Within transition-state theory on HSE06-D3(BJ)//r2SCAN+rVV10, HfI4 adsorbed on a full inhibitor layer of acetylacetone (enol) (bound by Hacac + NH2* → C5H7O2* + NH3; 3.4 per nm²) on NH₂/NH-terminated amorphous Si₃N₄ (4.3 NH₂/nm², 4.3 NH/nm²) (1.16 nm² cell, gas at 10 Pa) (remark: not checked against measurements; one patch of a glass that a learned potential made; the slab has a lower form; with estimated vibrations) is found to have a log10 θeq of the intact molecule at 250 °C, neglecting reactions of -0.3.

MoCl5 adsorbed on a full inhibitor layer of phenylphosphonic acid (bound by PhPO3H2 + OH* → PC6H6O3* + H2O; 3.4 per nm²) on amorphous SiO₂ film surface with an areal OH density of 4.1/nm² (1.45 nm² cell, gas at 10 Pa) was studied in transition-state theory on rev-vdW-DF2//r2SCAN+rVV10 (remark: not checked against measurements; one patch of a glass that a learned potential made; the slab has a lower form; with estimated vibrations), where its log10 θeq of the intact molecule at 400 °C, neglecting reactions equals -9.5.

Tetrakis(dimethylamido)titanium adsorbed on amorphous Al₂O₃ film surface with an areal OH density of 7.2/nm² (1.11 nm² cell, gas at 10 Pa) was studied in transition-state theory on ωB97M-V//r2SCAN+rVV10 (remark: not checked against measurements; one patch of a glass that a learned potential made; the slab has a lower form), where its log10 θeq of the intact molecule at 250 °C, neglecting reactions equals -3.3.

H2 adsorbed on a full inhibitor layer of methanesulfonic acid (bound by MeSO3H → CH3SO3* + ½ H2; 5.4 per nm²) on clean copper (111) surface (1.48 nm² cell, gas at 10 Pa) was studied in transition-state theory on optB88-vdW//r2SCAN+rVV10 (remark: r2SCAN+rVV10 missed its lab check on layers' densities and losses), where its log10 θeq of the intact molecule at 250 °C, neglecting reactions equals -12.5.

Bis(cyclopentadienyl)nickel adsorbed on clean ruthenium (0001) surface (1.01 nm² cell, gas at 10 Pa) was studied in transition-state theory on r2SCAN+rVV10 (remark: crowded by its periodic images; the adsorbed molecule has a nearly broken bond), where its log10 θeq of the intact molecule at 250 °C, neglecting reactions equals 0.0.

MoO2Cl2 adsorbed on a full inhibitor layer of acetylacetone (enol) (bound by Hacac → C5H7O2* + ½ H2; 2.7 per nm²), less one molecule per cell, on clean tungsten (110) surface (1.48 nm² cell, gas at 10 Pa) was studied in transition-state theory on rev-vdW-DF2//r2SCAN+rVV10 (remark: not checked against measurements; its electronic state is in doubt; with estimated vibrations), where its log10 θeq of the intact molecule at 400 °C, neglecting reactions equals 0.0.

Within transition-state theory on optB88-vdW//r2SCAN+rVV10, MoF6 adsorbed on a full inhibitor layer of acetic acid (bound by AcOH → C2H3O2* + ½ H2; 5.6 per nm²) on bare TiN(100) (1.78 nm² cell, gas at 10 Pa) (remark: not checked against measurements; each molecule is taken to wait as the bound ion; its electronic state is in doubt; the adsorbed precursor is ionized, so this holds only at about one per cell; with estimated vibrations) is found to have a log10 θeq of the intact molecule at 400 °C, neglecting reactions of -0.3.

Within transition-state theory on ωB97M-V//r2SCAN+rVV10, tetrakis(dimethylamido)hafnium adsorbed on a full inhibitor layer of pivalic acid (bound by tBuCOOH + OH* → C5H9O2* + H2O; 3.3 per nm²), less one molecule per cell, on amorphous HfO₂ film surface with an areal OH density of 6.7/nm² (1.19 nm² cell, gas at 10 Pa) (remark: not checked against measurements; one patch of a glass that a learned potential made; with estimated vibrations) is found to have a log10 θeq of the intact molecule at 250 °C, neglecting reactions of -4.7.